DFT results

- silica (SiO2) (P41212), α-cristobalite structure, tension along [100] under uniaxial stress: r²SCAN separation of the silicon–oxygen neighbours most extended by the load at 30% applied tensile strain 1.739 Å, separation of the silicon–oxygen neighbours most extended by the load at 32.5% applied tensile strain 1.759 Å, separation of the silicon–oxygen neighbours most extended by the load at 35% applied tensile strain 1.781 Å, separation of the silicon–oxygen neighbours most extended by the load at 36.7% applied tensile strain 1.796 Å, separation of the silicon–oxygen neighbours most extended by the load at 37.1% applied tensile strain 1.825 Å, separation of the silicon–oxygen neighbours most extended by the load at 37.5% applied tensile strain 1.852 Å